With rev-vdW-DF2, we obtain for the reaction Ni(Me-amd)* → Ni* + Me-amd* on Al/Ni-terminated NiAl(110) (Me-amd: N,N'-dimethylacetamidinate) (remark: this method missed its lab check; the saddle has no imaginary mode on a rigid slab) an activation barrier from the adsorbed reactant of 0.43 eV.
With r²SCAN+rVV10//rev-vdW-DF2, we obtain for the surface reaction CCH2CH2CCCH2CHC_ads → CCH2CH2C_ads + CCH2CHC_ads over Ir(211) (remark: the same calculation in rev-vdW-DF2 missed its lab check) an activation barrier from the adsorbed reactant of 1.38 eV.
Calculations on the reaction CH3NC(CH3)(O)O* → CH3C(O)O* + CH3N* on Cu(111) with RPBE//rev-vdW-DF2 yield an activation barrier from the adsorbed reactant of 0.24 eV.
Calculations on MoI2* dissociation to MoI* + I* at the (111) surface of molybdenum with optB88-vdW//rev-vdW-DF2 (remark: the same calculation in rev-vdW-DF2 missed its lab check) yield an activation barrier from the adsorbed reactant of 0.32 eV.
With r²SCAN+rVV10//rev-vdW-DF2, we obtain for CoH(PF2)(PF3)2* → Co(PF2)(PF3)2* + H* on Al/Co-terminated CoAl(110) (remark: the same calculation in rev-vdW-DF2 missed its lab check; the program warned about an electronic state; the slab's lower magnetic state isn't used) an activation barrier from the adsorbed reactant of 0.15 eV.
With optB88-vdW//rev-vdW-DF2, we obtain for the reaction Si(CH3)3(OH)* → Si(CH3)2(OH)* + CH3* on Ru(0001) (remark: the same calculation in rev-vdW-DF2 missed its lab check) an activation barrier from the adsorbed reactant of 0.93 eV and an energy of the transition state relative to the gas-phase reactant of -0.06 eV.
With r²SCAN+rVV10//rev-vdW-DF2, we obtain for SiH3N(CH3)2_ads → SiH2N(CH3)2_ads + H_ads on silicon-terminated tetragonal MoSi2(112) (remark: the same calculation in rev-vdW-DF2 missed its lab check; the saddle has no imaginary mode on a rigid slab) an activation barrier from the adsorbed reactant of 0.48 eV and an energy of the transition state relative to the gas-phase reactant of -0.90 eV.
With RPBE//rev-vdW-DF2, we obtain for PH2* → PH* + H* on the Si-terminated CoSi2(111) surface (remark: the barrier may be too low, as DFT didn't follow the whole path) an activation barrier from the adsorbed reactant of 0.51 eV.
With RPBE//rev-vdW-DF2, we obtain for the dissociation of TiF* into Ti* and F* on Si-terminated C49 TiSi2(021) (lattice parameters a < c < b) (remark: the top lies below the separated reactants or products) an activation barrier from the adsorbed reactant of 1.04 eV.
With RPBE//rev-vdW-DF2, we obtain for the elementary step SiCl3N(CH3)2(ad) → N(CH3)2(ad) + SiCl3(ad) on TiSi(210) terminated by Si atoms (axis order b < c < a) (remark: only an estimate, as no saddle converged; the reactant is unbound in this method, so this means little) an activation barrier from the adsorbed reactant of 1.22 eV.
With optB88-vdW//rev-vdW-DF2, we obtain for the elementary step Ti(N(CH3)2)(NH)* → Ti(NH)* + N(CH3)2* over N–Ti-terminated TiN(100) (remark: the same calculation in rev-vdW-DF2 missed its lab check; an earlier saddle may be higher) an activation barrier from the adsorbed reactant of 1.68 eV.
With optB88-vdW//rev-vdW-DF2, we obtain for CHNH* dissociation to HCN* + H* at the (0001) surface of cobalt (remark: the same calculation in rev-vdW-DF2 missed its lab check) an activation barrier from the adsorbed reactant of 1.19 eV.
Calculations on the reaction Al(Me-amd)Cl2* → AlCl2* + Me-amd* on Al-terminated RuAl(100) (Me-amd: N,N'-dimethylacetamidinate) with rev-vdW-DF2 (remark: this method missed its lab check) yield an activation barrier from the adsorbed reactant of 1.50 eV and an energy of the transition state relative to the gas-phase reactant of -0.87 eV.
Calculations on the reaction COH* → OH* + C* on Ni/Si-terminated NiSi(010) (axes b < a < c) with rev-vdW-DF2 (remark: this method missed its lab check) yield an activation barrier from the adsorbed reactant of 0.44 eV.
With optB88-vdW//rev-vdW-DF2, we obtain for the dissociation step *C2H5 → *CH3 + *CH2 on the (0001) facet of Ti5Si3 terminated by both Si and Ti (remark: the same calculation in rev-vdW-DF2 missed its lab check; the program warned about an electronic state) an activation barrier from the adsorbed reactant of 1.18 eV.
With RPBE//rev-vdW-DF2, we obtain for the reaction MoO2Cl2* → MoOCl2* + O* on Mo/N-terminated β-Mo2N(001) (remark: it probably has a faster way to split) an activation barrier from the adsorbed reactant of 1.66 eV and an energy of the transition state relative to the gas-phase reactant of -1.93 eV.
Calculations on SiCl2F2* -> SiCl2F* + F* on δ-Ni2Si(100) with Ni termination, in the b < a < c setting with optB88-vdW//rev-vdW-DF2 (remark: the same calculation in rev-vdW-DF2 missed its lab check; the path may rise further; only an estimate, as no saddle converged; further bonds break past the saddle) yield an activation barrier from the adsorbed reactant of 0.14 eV and an energy of the transition state relative to the gas-phase reactant of -0.64 eV.
Calculations on Si2H6_ads → SiH3SiH2_ads + H_ads on silicon-terminated tetragonal WSi2(112) with r²SCAN+rVV10//rev-vdW-DF2 (remark: the same calculation in rev-vdW-DF2 missed its lab check) yield an activation barrier from the adsorbed reactant of 0.30 eV and an energy of the transition state relative to the gas-phase reactant of -0.08 eV.
With optB88-vdW//rev-vdW-DF2, we obtain for the surface reaction CH3NH_ads → CH3_ads + NH_ads over Ni(111) (remark: the same calculation in rev-vdW-DF2 missed its lab check) an activation barrier from the adsorbed reactant of 1.19 eV.
Calculations on the reaction Al(dmap)Cl* → Al(dmap)* + Cl* on Al-terminated θ-CuAl2(001) (dmap: 1-dimethylamino-2-propoxide) with optB88-vdW//rev-vdW-DF2 (remark: the same calculation in rev-vdW-DF2 missed its lab check; the surface itself rearranges; an earlier saddle may be higher) yield an activation barrier from the adsorbed reactant of 0.44 eV.
Calculations on the reaction Rh(MeCp)* → Rh* + (MeCp)* on Rh(111) with r²SCAN+rVV10//rev-vdW-DF2 (remark: the same calculation in rev-vdW-DF2 missed its lab check; DFT didn't follow the whole path; the slab's lower magnetic state isn't used) yield an activation barrier from the adsorbed reactant of 0.97 eV.
With r²SCAN+rVV10//rev-vdW-DF2, we obtain for the reaction Ta(N(CH3)2)2(NH2)* → Ta(N(CH3)2)2(NH)* + H* on N-terminated ε-TaN(10-11) (remark: the same calculation in rev-vdW-DF2 missed its lab check) an activation barrier from the adsorbed reactant of 0.81 eV.
With r²SCAN+rVV10//rev-vdW-DF2, we obtain for CH3CH2CH2CH* → CH3CH2CH2C* + H* on the Si-terminated NbSi2(10-12) surface (remark: the same calculation in rev-vdW-DF2 missed its lab check) an activation barrier from the adsorbed reactant of 0.58 eV.
With r²SCAN+rVV10//rev-vdW-DF2, we obtain for SiH3F* → SiH2F* + H* on Co/Si-terminated CoSi(100) (remark: the same calculation in rev-vdW-DF2 missed its lab check; it probably has a faster way to split; the slab's lower magnetic state isn't used) an activation barrier from the adsorbed reactant of 0.12 eV and an energy of the transition state relative to the gas-phase reactant of -1.25 eV.
Calculations on the surface reaction AlF(ads) → Al(ads) + F(ads) on Al/Ir-terminated IrAl(110) with RPBE//rev-vdW-DF2 yield an activation barrier from the adsorbed reactant of 2.07 eV and an energy of the transition state relative to the gas-phase reactant of -0.83 eV.
Calculations on the reaction Al(N(CH3)2)Br* → Al(N(CH3)2)* + Br* on Al-terminated Al3Ti(110) with RPBE//rev-vdW-DF2 (remark: the top lies below the separated reactants or products) yield an activation barrier from the adsorbed reactant of 0.76 eV.
With RPBE//rev-vdW-DF2, we obtain for the reaction SiH3Cl* → SiH2Cl* + H* on Si-terminated ZrSi2(021) (axes c < a < b) (remark: DFT didn't follow the whole path) an activation barrier from the adsorbed reactant of 0.40 eV and an energy of the transition state relative to the gas-phase reactant of 0.45 eV.
Calculations on the surface reaction cyclo[C(CH3)(SiCl)CHCHCHCH](ads) → cyclo[C(CH3)(Si)CHCHCHCH](ads) + Cl(ads) on PtSi(011) (Si termination, b < a < c setting) with r²SCAN+rVV10//rev-vdW-DF2 (remark: the same calculation in rev-vdW-DF2 missed its lab check; the surface itself rearranges) yield an activation barrier from the adsorbed reactant of 0.31 eV.
Calculations on the reaction SiCl2CH3* → SiClCH3* + Cl* on Si-terminated Mo3Si(110) with r²SCAN+rVV10//rev-vdW-DF2 (remark: the same calculation in rev-vdW-DF2 missed its lab check) yield an activation barrier from the adsorbed reactant of 0.31 eV.
Calculations on the reaction MoCl5* → MoCl4* + Cl* on Si-terminated Mo5Si3(110) with rev-vdW-DF2 (remark: this method missed its lab check; it probably has a faster way to split) yield an activation barrier from the adsorbed reactant of 0.13 eV and an energy of the transition state relative to the gas-phase reactant of -3.78 eV.
With RPBE//rev-vdW-DF2, we obtain for the dissociation of Al(N(CH3)2)Cl* into Al(N(CH3)2)* and Cl* on Al/Rh-terminated RhAl(110) an activation barrier from the adsorbed reactant of 0.50 eV.
Calculations on the reaction Sc(CH3CH(CH2)CH3)Br2* → Sc(CH3C(CH2)CH3)Br2* + H* on Al/Sc-terminated Al3Sc(111) with RPBE//rev-vdW-DF2 (remark: the barrier may be too low, as DFT didn't follow the whole path) yield an activation barrier from the adsorbed reactant of 0.70 eV.